DFT results

formula  space group  system  method  remark  result
gaseous Mo(CO)3(PF3)  -  name: tricarbonyl(trifluorophosphine)molybdenum  binary-encounter-Bethe (BEB) theory on Hartree-Fock orbitals with an ωB97M-V threshold  not checked against measurements; Hartree-Fock's electronic state may differ from DFT's  total electron ionization cross section at 10 eV 0.675 Å²; total electron ionization cross section at 12 eV 1.59 Å²; total electron ionization cross section at 15 eV 2.81 Å²; total electron ionization cross section at 20 eV 5.18 Å²; total electron ionization cross section at 30 eV 10.5 Å²; total electron ionization cross section at 50 eV 15.7 Å²
reaction AlH2Cl(g) + e⁻ → AlH2⁻(g) + Cl(g)  -  -  B2GP-PLYP-D3(BJ)//ωB97X-D3(BJ)  not checked against measurements  Eth (thermochemical, 0 K) 4.16 eV
single Ti adatom on the Si-terminated (111) surface of C54-TiSi2  -  top atoms shifted to the lowest form found in the cut's own cell, with a the shortest axis and c the longest  DFT (PBEsol)  the same calculation in r2SCAN missed its lab check on pure metals' adatoms; a lower path may exist; the path runs obliquely to this direction  activation energy for migration along [-110] 1.86 eV; sum of formation and migration energies for diffusion along [-110], stoichiometric composition at 300 °C 2.64 eV; energy barrier to migration at right angles to [-110] 1.86 eV; Arrhenius activation energy for diffusion (formation + migration) at right angles to [-110], stoichiometric material at 300 °C 2.64 eV
H2S adsorbed on hydroxylated wurtzite ZnO(10-10), with 3.0 terminal OH, 3.0 bridging OH and 3.0 H2O per nm²  -  coverage 0.75 per nm², intact  HSE06-D3//r2SCAN+rVV10  not checked against measurements; at best metastable, as a reacted form is lower in r2SCAN+rVV10  adsorption energy, defined as E(adsorbate/surface) − E(surface) − E(free adsorbate) -0.39 eV
aluminium nitride (AlN)  -  Ta(i)  HSE06 hybrid DFT  a lower state may be missing; a further charge may be stable; this method missed its lab check  highest stable charge state 5 e; minimum stable charge q_min -1 e
the reaction chain-C6* → 2 CCC* on Ir(111)  -  chain-C6: a chain of bare carbon atoms  RPBE//rev-vdW-DF2  not checked against measurements  surface reaction energy ΔE, each adsorbate in its own cell 0.97 eV
β-Si3N4(0001) with 6.0 NH2/nm² and 6.0 NH/nm²  -  band of the antisymmetric C-H stretch of CH3 bonded to C (6 modes per cell) at the reacting site after the step N-H* + Hf(NEtMe)4 → N-Hf(NEtMe)3* + HNEtMe, 1.5 nm² cell  r2SCAN+rVV10  such values missed their lab check in r2SCAN+rVV10; the product may have lower forms  intensity-weighted band center in the harmonic approximation 3086 cm^-1; Morse estimate of the anharmonic vibrational wave number 2956 cm^-1; ν̃_harm with H replaced by ²H 2284 cm^-1
zirconium(III) nitride (ZrN)  Fm-3m  Mo(Zr), rich limits set by the pure elements or spontaneous vacancies, ignoring other compounds  r2SCAN meta-GGA  not checked against measurements  Mo impurity formation energy in the Zr-rich limit, referenced to bulk Mo 2.81 eV; Mo impurity formation energy in the N-rich limit, referenced to bulk Mo 0.59 eV